Calculated properties

Task: estimate the ωB97M-V/SMD//B3LYP-D4 with 12 explicit outer waters result for the aqueous equilibrium [Au(C2H4NO2)(H2O)] ⇌ [Au(C2H4NO2)(OH)]⁻ + H⁺ (ligand, in any protonation state: glycinate) (remark: this method missed its lab check; the method's mean absolute error on like measurements is 1.6 log units).
Answer: pKa at 25 °C 5.3 and standard Gibbs energy of reaction at 25 °C 30.4 kJ/mol

Q: What does HSE06 hybrid DFT give for the near-interfacial N-on-O defect (H added) in Al₂O₃ (amorphous) on In₂O₃(001) (bixbyite) (distance to interface 1: 7.2 Å, bixbyite In₂O₃ side) (remark: one site in one model; the passivant doesn't stay bonded at the defect; its depth differs with its charge)?
A: The net spin moment (charge state +6) is 0.00 μB.